First-principles data

MnSn (space group P6/mmm, No. 191) by r2SCAN -> average volume per atom 19.0 Å³/atom
Ba2CdSb2(100) surface (space group Cmc21, No. 36), thickness t = 4.9 Å by HSEsol -> electron affinity χ 1.39 eV
InGaAl4Sb6 (space group Pm, No. 6), V_In⁰ center, 48-atom simulation cell by PBEsol (remark: doubtful) -> cell spin magnetic moment 0.203 Bohr magnetons, highest spin magnetic moment among all atomic sites 0.038 Bohr magnetons
TiMo11 (space group Cmmm, No. 65) by MACE-MPA-0 (machine-learned potential) -> heat of formation -0.07 eV per atom
tantalum digermanide (TaGe2) (space group P3112, No. 151), V_Ta⁰ center, 27-atom supercell, Ge-rich conditions by SOGGA (remark: doubtful: it includes the strain energy of another functional's geometry) -> energy of formation 1.41 eV
hafnium(III) nitride (HfN) (space group P63/mmc, No. 194), (11-20) facet, thickness t = 7.9 Å by r2SCAN+SOC -> WF 3.68 eV [measured: HfN (Fm-3m): work function = 3.7 eV]
Mg3PtGa3Ge2 (space group P-62m, No. 189), As_Ge center, 16.7% As-doped by PBEsol (remark: doubtful) -> density of states within about 0.4 eV of the Fermi energy 0.207 states/eV per atom
In6TeS2Se3 (space group P3m1) by DD-RSH-CAM -> calculated maximum gap around the Fermi energy 1.206 eV, calculated occupied-unoccupied gap 1.206 eV